NiMnP2 (Pmc21) by r2SCAN meta-GGA → magnitude of the Ni quadrupole coupling constant 4.43 MHz, Ni NQR frequency ν_NQR (highest line) 2.27 MHz
AlCa3Ge2 (Pnma) by r2SCAN meta-GGA → minimum Al–Ge interatomic distance 2.53 Å, minimum Ca–Al interatomic distance 3.02 Å, minimum Ca–Ge interatomic distance 3.03 Å